DFT results

crystal, case, theory, remark, thermochemical threshold at 0 K [eV]
H-atom loss on electron ionization of gaseous SiH2(NCO) (products: SiH(NCO)⁺ + H + 2 e⁻), -, ωB97M-V//ωB97X-D3(BJ), not checked against measurements, 11.19
gas-phase dissociative ionization e⁻ + Si(OtBu)2 → Si(OtBu) + OtBu⁺ (rearranged) + 2 e⁻, -, PBE0-D3(BJ)//ωB97X-D3(BJ), not checked against measurements, 10.48
the gas-phase dissociative electron attachment e⁻ + Co(NH2)(chd) → Co(chd)⁻ + NH2, "chd: 1,3-cyclohexadiene", r2SCAN-D4//ωB97X-D3(BJ), not checked against measurements; a ground state's spin is unsure, 2.97
reaction Bi(OH)2(g) + e⁻ → Bi(OH)⁺(g) + OH(g) + 2e⁻, -, B2GP-PLYP-D3(BJ)//ωB97X-D3(BJ), not checked against measurements, 10.47
gas-phase dissociative electron attachment e⁻ + Mg(NH2)(OtBu) → Mg(OtBu) + NH2⁻, -, ωB97M-V//ωB97X-D3(BJ), not checked against measurements, 2.97
"dissociative attachment of a free electron to SiH2FCl (gas phase, products SiH2Cl⁻ and F)", -, ωB97M-V//ωB97X-D3(BJ), not checked against measurements, 4.68
gas-phase ion-pair formation e⁻ + AlMe(vinyl) → Al(vinyl)⁺ + CH3⁻ + e⁻, -, r2SCAN-D4//ωB97X-D3(BJ), not checked against measurements, 9.71
"dissociative attachment of a free electron to MoCl2Br2 (gas phase, products MoClBr2⁻ and Cl)", -, PBE0-D3(BJ)//ωB97X-D3(BJ), not checked against measurements, 0.91
gas-phase ion-pair dissociation e⁻ + HfOI → HfI⁺ + O⁻ + e⁻, -, ωB97M-V//ωB97X-D3(BJ), not checked against measurements; spin-contaminated, 12.84
F-atom loss on electron ionization of gaseous ZrF4 (products: ZrF3⁺ + F + 2 e⁻), -, PBE0-D3(BJ)//ωB97X-D3(BJ), not checked against measurements, 14.49
gas-phase dissociative ionization e⁻ + Hf(EtCp)(NMe2)3 → Hf(NMe2)3 + EtCp⁺ + 2 e⁻, -, r2SCAN-D4//ωB97X-D3(BJ), not checked against measurements; a ground state's spin is unsure, 11.81
Ru(CO)4 + I⁺ + 2e⁻ channel in the electron ionization of gas-phase RuI(CO)4, -, PBE0-D3(BJ)//ωB97X-D3(BJ), "not checked against measurements; includes a large, rough spin-orbit shift", 12.36
O-atom loss on electron ionization of gaseous NbO(NH2)2 (products: Nb(NH2)2⁺ + O + 2 e⁻), -, CCSD(T)//ωB97X-D3(BJ), not checked against measurements; some of this molecule's thresholds have a large triples correction, 14.35
gas-phase dissociative ionization e⁻ + Sn(vinyl)2 → Sn(vinyl) + C2H3⁺ + 2 e⁻, -, r2SCAN-D4//ωB97X-D3(BJ), not checked against measurements, 11.34
gas-phase dissociative ionization e⁻ + Ga(SiMe3)Cl2 → Ga(SiMe3)Cl + Cl⁺ + 2 e⁻, -, ωB97M-V//ωB97X-D3(BJ), not checked against measurements, 17.32
gas-phase ion-pair formation e⁻ + HfCl2(OMe)2 → HfCl(OMe)2⁺ + Cl⁻ + e⁻, -, B2GP-PLYP-D3(BJ)//ωB97X-D3(BJ), not checked against measurements, 8.31
the gas-phase dissociative electron attachment e⁻ + OCH3 → CH3⁻ + O, parent molecule: methoxy radical, PBE0-D3(BJ)//ωB97X-D3(BJ), not checked against measurements, 4.00
the gas-phase ion-pair formation e⁻ + MeCHO → HCO⁺ + CH3⁻ + e⁻, parent molecule: acetaldehyde, CCSD(T)//ωB97X-D3(BJ), not checked against measurements, 11.62
"process e⁻ + SnCl2(NH2)2 → SnCl2(NH2) + NH2⁻ (dissociative attachment, gas phase)", -, PBE0-D3(BJ)//ωB97X-D3(BJ), not checked against measurements, 2.35
the gas-phase dissociative ionization e⁻ + YCl2Br → YCl2⁺ + Br + 2 e⁻, -, r2SCAN-D4//ωB97X-D3(BJ), not checked against measurements, 11.22
the gas-phase dissociative electron attachment e⁻ + Se(OH)(OMe) → Se(OH)⁻ + OCH3, -, ωB97M-V//ωB97X-D3(BJ), not checked against measurements, 0.65
the gas-phase dissociative electron attachment e⁻ + RuCl2Br → RuClBr⁻ + Cl, -, r2SCAN-D4//ωB97X-D3(BJ), not checked against measurements, 0.35
gas-phase dissociative ionization e⁻ + IrCp(CO)2 → Ir(CO)2 + Cp⁺ + 2 e⁻, -, ωB97M-V//ωB97X-D3(BJ), not checked against measurements, 12.33
SF4Cl + F⁺ + 2e⁻ channel in the electron ionization of gas-phase SF5Cl, -, CCSD(T)//ωB97X-D3(BJ), not checked against measurements, 21.35